Simulation summary

## MgO (space group Fm-3m), Li on Mg's site next to N on O's site, charge 0, spin 1, about C2v symmetry, nucleus: Mg with 5 O at 2.03 to 2.12 Å and 1 N at 2.19 Å, 2.19 Å from the atom with the most spin, mean of 4 alike
DFT-HSE06 results
remark: the isotropic part lacks core polarization
²⁵Mg HFC principal component A_ii (smallest in magnitude): 0.60 MHz
²⁵Mg principal hyperfine coupling constant of intermediate magnitude: 2.18 MHz
magnesium-25 hyperfine interaction along the principal axis of strongest coupling: 2.18 MHz